At the RPBE level, BEuGa2Ru2(0 0 1) surface [P4/mmm] shows an adsorption energy of N by RPBE of -0.08 eV. According to RPBE, Ge4LaRh6(20-21) surface [P-6m2] has an adsorption energy of N by RPBE of -0.10 eV, an adsorption energy of O by RPBE of -0.31 eV and an adsorption energy of N less that of O by RPBE of 0.22 eV. At the RPBE level, B4Rh3Ru2Y2(0 1 0) surface [Fmmm] shows an adsorption energy of N by RPBE of -1.10 eV. At the RPBE level, ErNiSi2(1 3 1) surface [Cmcm] shows an adsorption energy of N by RPBE of -0.72 eV. At the RPBE level, PTcTi(11-21) surface [P-62m] shows an adsorption energy of N by RPBE of -0.93 eV. According to RPBE, Al2AuTc(1 1 1) surface [P4/mmm] has an adsorption energy of N by RPBE of -0.16 eV. According to RPBE, P4Ru6Sr(20-21) surface [P-6m2] has an adsorption energy of N by RPBE of -1.33 eV. At the RPBE level, Ir3Mn2Re(0 0 1) surface [P4/mmm] shows an adsorption energy of N by RPBE of -1.20 eV, an adsorption energy of O by RPBE of -1.02 eV and an adsorption energy of N less that of O by RPBE of -0.19 eV. According to RPBE, the (20-21) surface of LaRh6GaGe3 [P-6m2] has an adsorption energy of N by RPBE of -0.43 eV, an adsorption energy of O by RPBE of -0.29 eV and an adsorption energy of N less that of O by RPBE of -0.13 eV. At the RPBE level, AsTiZr(0 0 1) surface [I4/mmm] shows an adsorption energy of N by RPBE of -0.42 eV. According to RPBE, the (210) surface of NbRuP [Pnma] has an adsorption energy of N by RPBE of -0.58 eV. According to RPBE, MoP2Ru2Ti(0 1 0) surface [P21/m] has an adsorption energy of N by RPBE of -1.75 eV. At the RPBE level, the (101) surface of Ni3OsP2 [P-4m2] shows an adsorption energy of N by RPBE of -0.19 eV, an adsorption energy of O by RPBE of -0.19 eV and an adsorption energy of N less that of O by RPBE of 0.01 eV. At the RPBE level, the (103) surface of OsRh5P3 [I-4m2] shows an adsorption energy of N by RPBE of -0.64 eV, an adsorption energy of O by RPBE of -0.41 eV and an adsorption energy of N less that of O by RPBE of -0.23 eV. At the RPBE level, PbRu2Th2(2 0 1) surface [P4/mbm] shows an adsorption energy of N by RPBE of -0.50 eV. At the RPBE level, GaLaZn(1 0 1) surface [Pnma] shows an adsorption energy of N by RPBE of -1.05 eV. According to RPBE, Al2NiSc(0 1 0) surface [Cmcm] has an adsorption energy of N by RPBE of -1.66 eV. At the RPBE level, CaLiP4Ru4(0 0 1) surface [Cmmm] shows an adsorption energy of N by RPBE of -0.27 eV. At the RPBE level, AgMgNaSr(0 0 1) surface [P4/nmm] shows an adsorption energy of N by RPBE of 0.28 eV.